* [Cu(NH2OH)3]⁺ in aqueous solution, trigonal planar, singlet, ligand bound by 3 amine N, protonated at O on N ×3; ligand, in any protonation state: hydroxylamine: B3LYP-D4/C-PCM with 12 explicit outer waters (remark: a species may have a lower form) average Cu–N(amino) bond distance 2.034 Å, number of H-bonds donated by the solute to the outer waters 4, count of accepted hydrogen bonds from outer-sphere water 3